Formula  Space group  System  Method  Remark  Result
SiF2 adsorbed on hydroxylated monoclinic ZrO2(-111), with 4.5 bridging OH per nm²  -  coverage 0.75 per nm², intact  rev-vdW-DF2//r2SCAN+rVV10  not checked against measurements; a bond of the surface opens  ΔE_ads (negative means binding) -1.79 eV
Mg at the (10-12)[1-210] symmetric tilt grain boundary in hcp Ru  -  1.46 solute atoms per nm²  RPBE  the same calculation in r2SCAN missed its lab check  segregation energy at the most favorable segregation site, referenced to the lowest-energy bulk Ru site (negative means segregation is favorable) -0.58 eV
low-density amorphous structure of InGaZnO4 at 4.75 grams per cubic centimetre  -  O atom (bonded to 2 Ga and 1 Zn; 3.35 Å from the defect) at an O vacancy (charge +2; the missing O was bonded to 2 In and 2 Zn; nearest metals Zn at 1.9 Å, Zn at 2.3 Å, In at 2.3 Å, In at 3.0 Å and Zn at 3.3 Å)  r²SCAN  such values missed their lab check; a learned potential made the glass; the structure isn't a minimum in HSE06; includes a lasting rearrangement of the glass  ¹⁷O C_Q 3.87 MHz; EFG asymmetry parameter η 0.47
MeSH adsorbed on Mo(110), with half a layer of O in threefold hollows (2×1)  -  molecularly adsorbed at 0.89 per nm²  r2SCAN+rVV10  at best metastable, as a reacted form is lower in r2SCAN+rVV10  closest bonding distance of adsorbate S to surface Mo 2.58 angstrom; shortest S-H···O hydrogen bond length, from adsorbate H to acceptor O 2.21 angstrom; largest change in S–H bond distance upon adsorption 0.009 angstrom; largest change in C–H bond distance upon adsorption 0.003 angstrom; largest change in S–C bond distance upon adsorption 0.001 angstrom
MnP-type NiSi  -  nickel-vacancy-assisted migration of nickel-site molybdenum, path: the lowest for long-range travel along one line  RPBE  not checked against measurements  migration barrier Em 2.22 eV
amorphous TiO2 with 4.1 OH per nm²  -  reaction [C5H5N]H* + Ru(EtCp)2 → [C5H5N]Ru(EtCp)* + EtCpH (Ru(EtCp)2 = bis(ethylcyclopentadienyl)ruthenium) at a full inhibitor layer of pyridine (bound by pyridine + H* → C5H6N*; 1.4 per nm²), 1.46 nm² cell  r2SCAN+rVV10  one patch of a glass that a learned potential made; the reference layer relaxed to a lower form  d(H–C) of the reacting pair at the TS 1.33 angstrom; d(Ru–N) of the reacting pair at the TS 2.22 angstrom; d(N–H) of the reacting pair at the TS 1.35 angstrom; shortest reacting Ru–C bond distance in the transition-state structure, of 5 2.18 angstrom; transition-state Ru···C separation, maximum of 5 reacting pairs 3.17 angstrom
one F atom replacing one O atom in amorphous In-Ga oxide (In:Ga atomic ratio 2:1)  -  first shell of the O site before the defect is introduced: Ga at 1.83 Å, In at 2.03 and 2.11 Å  DD-PBE0  a learned potential made the glass; not checked against measurements; one site in one model; the ion has left its site, so it's more like an interstitial near a neutral vacancy  E_CBM - E(+1/-1) -0.65 eV
gas-phase ion-pair dissociation e⁻ + WF4Cl → WF3Cl⁺ + F⁻ + e⁻  -  -  r2SCAN-D4//ωB97X-D3(BJ)  not checked against measurements  thermodynamic threshold energy at 0 K 10.06 eV
interstitial H near the interface of SiO2 on the polar faces of 4H-SiC  -  1.5 Å into the amorphous SiO2 from interface 2, the C face, (000-1), of 4H-SiC against SiO2, bonded to 2 O at charge +1, bonded to 1 O at charge -1, Fermi level at the VBM of 4H-SiC, against H2 molecules  HISS  one site in one model; includes a wider rearrangement of the stack; the H stays a proton, with its electrons on the stack's own atoms; not converged with the cell's size; its depth differs with its charge; not checked against measurements  E_f (q = -1) 2.90 eV
wurtzite AlN  P63mc  As on Al's site, charge +2, no free-carrier scattering, 1e20 defects/cm³  HSE06 (partly with r2SCAN force constants) + T-matrix and Boltzmann transport  the same calculation in r2SCAN missed its lab check on dopants that give free carriers; the defect's scattering is probably a little low  300 K lattice thermal conductivity k⊥c 183 W/(m K); lattice thermal conductivity along the c axis at 300 K 175 W/(m K)
Ga dangling bond (backed by three N) with Si in place of the Ga near the interface of SiO2 on the polar faces of GaN  -  0.7 Å inside GaN from interface 1, SiO2/GaN on the (0001) Ga face  HSE06  one site in one model  total spin moment in charge state 0 0.00 Bohr magnetons; d_min of the Si atom (bond to N, q = 0) 1.854 angstrom; IAO charge of the Si atom, charge state 0 0.73 e
Al(CH3O)Cl2 on Al-terminated Al3Ta(110)  -  -  rev-vdW-DF2  -  change in zero-point energy upon adsorption 0.02 eV; net Bader charge of the adsorbate -0.94 e; ΔΦ_ads at an area of 1.4 nm² per adsorbate 0.16 eV; wavenumber of the stiffest harmonic adsorbate mode 3023 cm⁻¹
gaseous SeF3⁻  -  singlet, anion of: selenium trifluoride  ωB97X-D3(BJ)  -  q_Hirshfeld(Se) 0.04 e; algebraically smallest Hirshfeld charge of an individual fluorine atom -0.40 e; highest Hirshfeld charge on any F atom -0.24 e
gas-phase reaction [Ti(NCO)4]2 → 2 Ti(NCO)4  -  -  ωB97M(2)//PBE0-D3(BJ)  not checked against measurements  298 K dissociation enthalpy 66.3 kJ mol⁻¹
otherwise H-terminated Si(110)  -  reaction PH3(g) → PH2* + H* (dissociative adsorption; PH2 goes to the Si atom and H to the Ge atom) at two bonded surface atoms (bare Si and bare Ge), surface supercell of 1.25 nm²  rev-vdW-DF2//r2SCAN+rVV10  not checked against measurements  adsorption energy of the reactant before it reacts (negative values mean binding) -0.95 eV; E(product) − E(separated reactants) -1.71 eV
the aqueous cleavage of the Sb-O bond of Sb(OH)2-OSb(OH)2 (a cluster model of the native oxide of a III-V compound of Sb) by H2O2 (keeping its O-O bond)  -  3 further explicit waters, etchant at 1 mol/L, associative path  ωB97M-V/SMD//B3LYP-D4  this method missed its lab check  Gibbs free energy of the reactant complex relative to the separated reactants at 25 °C 20.0 kJ mol⁻¹; first transition-state Gibbs energy referenced to infinitely separated reactants (antimony–oxygen bond formation and 2 hydrogen transfers, 25 °C) 75.6 kJ mol⁻¹; ΔGIM relative to the sum of the isolated reactants (adduct intermediate, T = 25 °C) 32.3 kJ mol⁻¹; Gibbs free energy of the product complex relative to the separated reactants at 25 °C 26.4 kJ mol⁻¹
aqueous reaction H2O + [BF(OH)2(OSiH3)]⁻ → [BF(OH)3]⁻ + SiH3(OH)  -  in pure water, 1 M undissociated molecules, continuum solvation only  r2SCAN-D4/SMD//B3LYP-D4  checked against only a few measurements  reaction Gibbs energy ΔrG at 25 °C 7.7 kJ mol⁻¹
the reaction CNH2* → CNH* + H* on Si-terminated TaSi2(10-12)  -  -  optB88-vdW//rev-vdW-DF2  not checked against measurements; the surface itself rearranges  reaction energy for separately adsorbed reactants and products -0.22 eV
AlH(iPr-amd) adsorbed on Al-terminated θ-CuAl2(001)  -  iPr-amd: N,N'-diisopropylacetamidinate  rev-vdW-DF2  -  shortest Al-Al bond length at the adsorbate/surface interface 2.55 angstrom; shortest interfacial C–Al bond, adsorbate C to surface Al 2.09 angstrom; shortest interfacial N–Al bond, adsorbate N to surface Al 2.00 angstrom; intramolecular Al–C bond length of the adsorbed species 2.50 angstrom; d_max(C-C) within the adsorbate 1.53 angstrom; intramolecular Al–N bond length of the adsorbed species 1.97 angstrom
gas-phase reaction Ti(C5Me5)(OH)3 → Ti(C5Me5)(OH)2 + OH  -  -  a collision-limit estimate on ωB97M(2)//PBE0-D3(BJ)  not checked against measurements  log10 of the upper-bound first-order rate constant (s⁻¹) in the high-pressure limit at 200 °C -27.1; log10 of the upper-bound first-order rate constant (s⁻¹) in the high-pressure limit at 300 °C -19.1; log10 of the upper-bound first-order rate constant (s⁻¹) in the high-pressure limit at 400 °C -13.5
hydroxylated wurtzite ZnO(0001), with 5.6 bridging OH per nm²  -  surface O atom (bonded to H and 2 Zn; accepting an H bond from O; 0.2 Å above the adsorbate-free surface's top heavy atom) beside reacted acetic acid (split into C2H3O2 (on Zn) and H (on O)), coverage 0.92 per nm²  r2SCAN+rVV10  the slab has an unscreened polarization field; other products may be lower  O–H bond length 0.96 angstrom; shortest O-Zn bond distance 2.08 angstrom; longest O-Zn bond distance 2.12 angstrom; d(H···A) of the H-bond accepted from O 1.84 angstrom
a-HfO2 (6.7 OH/nm²)  -  Cl atom (bonded to Mo; accepting an H bond from O) of intact adsorbed MoO2Cl2, θ = 0.84 nm⁻²  PBEsol ΔSCF on r2SCAN+rVV10 geometries  its lab check passed, but had no case like this; one small patch, and a learned potential made the glass  Cl 2p3/2 BE (vs. E_vac of the adsorbate-free surface, one-point calibration to experiment) 203.17 eV
a-Si3N4 with 4.3 NH2/nm² and 4.3 NH/nm²  -  reaction BuCCH → C6H10* (in which the surface's Si-N bond parts; BuCCH = 1-hexyne), supercell area of 1.16 nm²  ωB97M-V//r2SCAN+rVV10  r2SCAN+rVV10 missed its lab check on barriers; its edge-sharing tetrahedra may be unusually reactive; one patch of a glass that a learned potential made; the slab has a lower form  ETS − EIS, with the adsorbed state as initial state (IS) 2.41 eV; saddle-point energy relative to the isolated reactants 1.58 eV
a single Mn adatom on monolayer WSe2  -  unreacted with the surface  PBEsol  the same calculation in r2SCAN+rVV10 missed its lab check  Eb = E_slab + E_atom − E_slab+atom 0.80 eV